We ran r²SCAN on Li₄O₆RuSb (C2) and found that its mean Bader charge (Li) is 0.91 e, its mean Bader charge (Ru) is 1.45 e, its mean Bader charge (Sb) is 2.95 e and its mean Bader charge (O) is -1.34 e.
When CaGe (Cmcm) is calculated with r²SCAN, the mean Bader charge (Ca) is 1.34 e and the mean Bader charge (Ge) is -1.34 e.
When BaSr2Np3N8 (R3m) is calculated with r²SCAN, the mean Bader charge (Ba) is 1.45 e, the mean Bader charge (Sr) is 1.52 e, the mean Bader charge (Np) is 2.32 e and the mean Bader charge (N) is -1.43 e.
We ran r²SCAN on gold(III) oxide chloride (AuOCl) (R3̄) and found that its mean Bader charge (Au) is 1.13 e, its mean Bader charge (O) is -0.79 e and its mean Bader charge (Cl) is -0.34 e.
When SnGe2Si (I-42d) is calculated with r²SCAN, the mean Bader charge (Sn) is 0.36 e, the mean Bader charge (Ge) is -0.36 e and the mean Bader charge (Si) is 0.36 e.
When Bi₂F₈Zn (C2/m) is calculated with r²SCAN, the mean Bader charge (Bi) is 2.29 e, the mean Bader charge (Zn) is 1.55 e and the mean Bader charge (F) is -0.77 e.
We ran r2SCAN+U on SrFeF5 (Cm) and found that its mean Bader charge (Sr) is 1.75 e, its mean Bader charge (Fe) is 2.15 e and its mean Bader charge (F) is -0.78 e.
When NiPdPt₂ (R3̄m) is calculated with r²SCAN, the mean Bader charge (Ni) is 0.48 e, the mean Bader charge (Pd) is 0.04 e and the mean Bader charge (Pt) is -0.26 e.
When Ac₂PrRb₃Se₆ (C2/m) is calculated with r2SCAN+rVV10, the mean Bader charge (Rb) is 0.79 e, the mean Bader charge (Pr) is 1.91 e, the mean Bader charge (Ac) is 2.00 e and the mean Bader charge (Se) is -1.38 e.
We ran r²SCAN on Cs₂I₄O₁₁ (P2₁/c) and found that its mean Bader charge (Cs) is 0.92 e, its mean Bader charge (I) is 2.68 e and its mean Bader charge (O) is -1.14 e.
When Au3In2Sn2 (C2/m) is calculated with r²SCAN, the mean Bader charge (Au) is -0.82 e, the mean Bader charge (In) is 0.74 e and the mean Bader charge (Sn) is 0.48 e.
We ran r2SCAN+rVV10 on C₂₀H₁₉Br (Pc) and found that its mean Bader charge (C) is -0.04 e, its mean Bader charge (H) is 0.04 e and its mean Bader charge (Br) is -0.10 e.